Computed values

a NiAgCu2Al6(010) slab (Cm) (8.2 Å thick film) was studied in PET-OMat-S (machine-learned potential), where its surface energy per unit area equals 1.08 J/m^2. GeSi11 (R3) was studied in DFT-r2SCAN, where its calculated widest gap in the density of states around EF equals 0.605 eV and its calculated electronic gap between occupied and empty levels equals 0.605 eV. Within DFT-r2SCAN, Bi on the Pt site (site 4 of 4) in a sheet of ordered PtS0.75Se1.25 (Bi doping level: 8.33%) is found to have a total spin moment ms of the cell of 1 μ_B and a maximum spin magnetic moment on a single atom of 0.140 μ_B. a Mn4FePtNi4(110) slab (P4/m) (4.7 Å thick film) was studied in DFT-HSE06, where its D(E) averaged from about 0.2 eV below to about 0.2 eV above EF equals 0.321 states/eV per atom, its spin polarization P close to the Fermi level equals -16.42 % and its maximum spin magnetic moment on a single atom equals 4.268 μ_B.